elementary step Mo(cyclo[CCHCHCHCH])* → Mo* + cyclo[CCHCHCHCH]* over Mo3Si(110) with Si termination; RPBE//rev-vdW-DF2 (remark: this method puts whole depositions too far uphill); ΔE_rxn (species adsorbed separately): 1.67 eV
the reaction SiH2* → SiH* + H* on Si-terminated C49-TiSi2(021) (axes a < c < b); RPBE//rev-vdW-DF2 (remark: not checked against measurements); ΔE_rxn (species adsorbed separately): -0.53 eV
amorphous HfO2, reaction Hf-O + HCl → Hf-Cl + H-O of one molecule with one Hf-O bond, at one 2.21 Å bond picked for a low transition state, with the attacked Hf bonded to 7 O, and the leaving O to 3 Hf at angles of 93° and 122° to the bond; rev-vdW-DF2 on r2SCAN+rVV10 geometries (remark: the same calculation in r2SCAN+rVV10 missed its lab check on reaction energies; a learned potential made the glass; other bonds change too; the search is unsure in glasses with a metal; the molecule falls apart with no barrier; the attacked bond doesn't fully break; includes a lasting rearrangement of the glass); ΔE_rxn (vs. free molecule + empty glass, negative = favourable): 0.81 eV
reaction Cu(iPr-amd)* + O* → Cu* + CH3CH(CH3)NC(CH3)(O)NCH(CH3)CH3* on Cu(111), iPr-amd: N,N'-diisopropylacetamidinate; rev-vdW-DF2 (remark: this method puts whole depositions too far uphill); ΔE_rxn (species adsorbed separately): 1.52 eV
the reaction Al(CH3)Cl* → Al(CH3)* + Cl* on Al-terminated Al3Ti(110); optB88-vdW//rev-vdW-DF2 (remark: this method puts whole depositions too far uphill); ΔE_rxn (species adsorbed separately): 0.27 eV
the reaction PH* → H* + P* on Rh(211); rev-vdW-DF2 (remark: not checked against measurements); ΔE_rxn (species adsorbed separately): -0.55 eV
reaction Al(N(CH3)2)Cl2* → Al(N(CH3)2)Cl* + Cl* on Al-terminated θ-CuAl2(001); RPBE//rev-vdW-DF2 (remark: this method puts whole depositions too far uphill); ΔE_rxn (species adsorbed separately): -0.12 eV
reaction CCO* → CO* + C* on Ir(111) precovered with 3.9 CO per nm², 1.03 nm² cell; RPBE//rev-vdW-DF2 (remark: not checked against measurements); ΔE_rxn (species adsorbed separately): -0.43 eV
CH3CCHCCH2(a) → CH3CCHCCH(a) + H(a) on CoSi(100)-Co/Si; RPBE//rev-vdW-DF2 (remark: not checked against measurements); ΔE_rxn (species adsorbed separately): -0.07 eV
bare TiN(100), reaction [C4H9S]* + Mo(PhEt)2 → [C4H9S]Mo(PhEt)* + PhEt (Mo(PhEt)2 = bis(ethylbenzene)molybdenum) at a full inhibitor layer of butanethiol (bound by BuSH → C4H9S* + ½ H2; 5.6 per nm²), less one molecule per cell,, 1.78 nm² cell; optB88-vdW//r2SCAN+rVV10 (remark: not checked against measurements; a product has no bond to the surface, and might desorb; a structure isn't fully relaxed; the reference layer relaxed to a lower form); ΔE_rxn (separated reactants → separated products): 1.33 eV
W(CH3)* → W* + CH3* step on silicon-terminated tetragonal WSi2(112); r2SCAN+rVV10//rev-vdW-DF2 (remark: this method puts whole depositions too far uphill); ΔE_rxn (species adsorbed separately): 0.04 eV
amorphous Al2O3 with 7.2 OH per nm², reaction O-H* + Mo(NtBu)2(NMe2)2 → O-Mo(NtBu)(NHtBu)(NMe2)2* (Mo(NtBu)2(NMe2)2 = bis(tert-butylimido)bis(dimethylamido)molybdenum), 2.22 nm² cell; ωB97M-V//r2SCAN+rVV10 (remark: not checked against measurements; one patch of a glass that a learned potential made; the product is barely a minimum; the slab has a lower form); reaction energy before product desorption, relative to the separated reactants: -1.77 eV
SrO termination of the clean tetragonal SrTiO3(001) surface, etch step PF3(g) → F (on 3 Sr and 1 Ti) + PF2 (on 1 O and 2 Sr) (PF3 breaking its P-F bond), 1.21 nm² cell; HSE06-D3(BJ)//r2SCAN+rVV10 (remark: not checked against measurements); reaction energy ΔEr from the isolated reactants to the product: -3.11 eV
CH3CH* → CH3C* + H* on Ru(0001); optB88-vdW//rev-vdW-DF2 (remark: not checked against measurements); ΔE_rxn (species adsorbed separately): -0.72 eV
amorphous SiO2 surface with an OH density of 4.1 nm⁻², reaction O-H* + RuO4 → O-RuO3(OH)* at a full inhibitor layer of acetic acid (bound by AcOH + OH* → C2H3O2* + H2O; 3.4 per nm²), 1.45 nm² cell; HSE06-D3(BJ)//r2SCAN+rVV10 (remark: not checked against measurements; its electronic state is in doubt; one patch of a glass that a learned potential made; the slab has a lower form); reaction energy before product desorption, relative to the separated reactants: 1.40 eV
the reaction CH3C(CH3)N* → CH3C(CH2)N* + H* on Si-terminated hexagonal MoSi2(10-11); rev-vdW-DF2 (remark: not checked against measurements); ΔE_rxn (species adsorbed separately): 0.09 eV